Calculated properties

N on O's site in amorphous InGaZnO4, mean over 3 sites with 2 Ga + 1 Zn around the replaced O
functional: HSE06 hybrid DFT
remark: a learned potential made the glass; not checked against measurements, and a related check on crystals missed; a single hole may be bound too weakly
trap depth E$_c$ − E$_t$ (0/1+): 0.95 eV
trap level E$_t$ − E$_v$ (0/1+): 1.55 eV